formula  space group  system  method  remark  result
nickel monoaluminide (NiAl)  Pm3̄m  W substituting for Ni at the (112) antiphase boundary, with a shift of 1/2[11-1]  r2SCAN  -  Bader charge of W (on the site nearest the fault plane) -2.43 e; distance from W to its nearest atom (on the site nearest the fault plane) 2.534 Å; Bader charge of W (far from the fault) -3.31 e; distance from W to its nearest atom (far from the fault) 2.55 Å; relaxation volume (far from the fault) 8.7 Å³
4H-carborundum  -  substitutional B on the Si site (B(Si)), 4H polytype, charge 0, spin 1/2, on the hexagonal site of Si, about Cs symmetry, nucleus: C with 3 Si at 1.86 Å, with the most spin  HSE06  -  principal ¹³C hyperfine value (smallest in size) 28.2 MHz; principal ¹³C hyperfine value (middle in size) 28.2 MHz; principal ¹³C hyperfine value (largest in size) 184 MHz; core-polarization part of the isotropic ¹³C hyperfine coupling -59.5 MHz
clean Si(001)-2×1, with its top two layers of Ge  -  neutral Sb atom on Si's site, 2.36 nm² cell  r2SCAN+rVV10  this method missed its lab check; includes a rearrangement of the surface; may include the trapping of the dopant's carrier  segregation energy from the ninth atomic layer to the third atomic layer (under a dimer row) (negative if favourable) -0.46 eV
Si(NH₂)₂F-NHSiH₃ + H2O reaction in aqueous solution (H₂PO₄⁻-assisted Si–N cleavage, silicon nitride cluster model)  -  3 further explicit waters, etchant at 1 mol/L, an alternative to the lowest path found, associative path  LC-ωPBE-D3(BJ)/SMD//B3LYP-D4  this method missed its lab check; ωB97M-V's Si-N barriers are far below those from measured etch rates  Gibbs energy barrier at 25 °C (largest rise from the reactants or any minimum reached first) 45.6 kJ/mol
a-Si₃N₄ with 4.3 NH₂/nm² and 4.3 NH/nm²  -  reaction [C5HF6O2]* + Ru(EtCp)2 → EtCp* + [C5HF6O2]Ru(EtCp) (Ru(EtCp)2 = bis(ethylcyclopentadienyl)ruthenium) at a full inhibitor layer of hexafluoroacetylacetone (enol) (bound by Hhfac + NH2* → C5HO2F6* + NH3; 1.7 per nm²), less one molecule per cell,, 1.16 nm² cell  HSE06-D3(BJ)//r2SCAN+rVV10  not checked against measurements; from a constrained structure, not a true saddle; its edge-sharing tetrahedra may be unusually reactive; one patch of a glass that a learned potential made; the slab has a lower form  transition-state energy (relative to the separated reactants) 4.96 eV; activation barrier (from the adsorbed state) 6.24 eV
w-ZnO:Be with Be at 25% of cation sites  -  (0001) film at +1% biaxial strain, one quasi-random Zn36Be12O48 cell, single domain  LDA  the same calculation in r2SCAN+rVV10 missed its lab check  piezoelectric constant d33,f of a clamped film (along its normal) 5.28 pm/V
amorphous Ga-Zn oxide (Ga:Zn = 1:5)  -  O atom (bonded to 4 Zn at 1.91 to 2.02 Å) (the higher in coupling of 2 such), defect-free, quenched sample 2  HSE06 on r2SCAN geometries  such values missed their lab check; a learned potential made the glass  quadrupole coupling C_Q of ¹⁷O -1.65 MHz
tetragonal (P42/nmc) ZrO₂ doped with Y on 6.25% of the cation sites, with compensating vacancies on 1.56% and uncompensated vacancies on 1.56% of the O sites  -  stress-free, one quasi-random Zr30Y2O62 cell  r2SCAN+rVV10  not checked against measurements  mean optical permittivity 5.25
iridium (Ir)  -  Au-vacancy complex (V(Ir)–Au(Ir)), in the lowest form on its migration path  PBEsol  this method missed its lab check  relaxation volume -2.6 Å³
low-density amorphous InGaZnO₄ (5.24 g/cm³)  -  In atom (bonded to 6 O; 3.38 Å from the defect) at interstitial H (charge -1; as H on metal; nearest metals Ga at 1.6 Å, In at 2.0 Å, Ga at 2.9 Å, Ga at 3.1 Å and Ga at 3.1 Å)  r2SCAN  such values missed their lab check, which had only other elements; a learned potential made the glass; usually not the lowest form at this charge  quadrupole coupling C_Q of ¹¹⁵In -245 MHz; field-gradient asymmetry η 0.28
clean Ru(0001) surface  -  band of the in-plane vibration of H bonded to three Ru (the lower in wavenumber of 2 such; one mode per cell) at the reacting site before the step OMe* + H* → MeOH (earlier: MeOH dissociates at a bond to H), 1.0 nm² cell  PBEsol  such values missed their lab check in r2SCAN+rVV10  harmonic wavenumber 804 cm-1
Si-terminated fluorite CoSi2(111) with one adsorbed H atom per cell  -  cut with its top layer 0.77 Å above the next (Co) layer, 147 Å² surface cell  r2SCAN  -  mean Co-H bond length between added atoms and the substrate 1.60 Å; mean Si-H bond length between added atoms and the substrate 1.71 Å
first intermediate in the aqueous cleavage of the Ga-O bond of Ga(OH)2(H2O)-OGa(OH)2(H2O) (a cluster model of Ga2O3) by NH2OH (by its O)  -  3 further explicit waters, etchant at 1 mol/L, a path on which the metal first binds the new group; at this point: with the bond whole and a new group other than water on the metal  ωB97M-V/SMD//B3LYP-D4  -  Ga-O Wiberg bond order (bond to the leaving group) 0.66; intrinsic atomic orbital charge on the central Ga 1.33 e; intrinsic atomic orbital charge on the leaving O -0.99 e
SiH₄(ads) → SiH₃(ads) + H(ads) on Mo(110) at a F precoverage of 7.1 nm⁻²  -  1.12 nm² cell  harmonic transition-state theory on RPBE//rev-vdW-DF2  the layer rearranges into a higher form than its reference, and a lower one may exist  log10 of the reaction probability per collision from the gas (300 °C, if the layer doesn't block it) 0.0
gaseous iodomethane (CH3I)  -  I atom (bonded to C), isolated molecule  r2SCAN on r2SCAN+rVV10 geometries  -  Bader charge of I (ground state) -0.01 e; Bader charge of I (with the core hole, counting its charge) 0.57 e
gaseous Ru(OSi(NH2)3)Cp(CO)2  -  -  ωB97X-D3(BJ)  -  dipole moment 3.59 D